[r2SCAN+U] thallium zinc chromium fluoride Tl₃Zn₂CrF₉ (C2/m): magnetization M = 0.27 μB per atom
[DFT-r2SCAN] titanium manganese silicide Ti₃Mn₄Si₄ (Immm): magnetization M = 0.00 μB per atom